DFT results

| crystal | symmetry | case | method | remark | ¹⁷⁷Hf A-tensor eigenvalue of smallest magnitude [MHz] | ¹⁷⁷Hf HFC principal value Aii (second largest in magnitude) [MHz] | ¹⁷⁷Hf principal hyperfine coupling constant (largest in magnitude) [MHz] |
|---|---|---|---|---|---|---|---|
| hafnia (HfO₂) | Pca2₁ | zirconium substitutional on hafnium neighboring a titanium substitutional on hafnium, charge -2, spin 1, about C1 symmetry, nucleus: Hf with 7 O at 2.06 to 2.28 Å, 3.51 Å from the atom with the most spin | HSE06 | hardly checked against measurements for such a metal; the electron may be partly the host's own; the isotropic part lacks core polarization | 2.58 | 2.78 | 3.07 |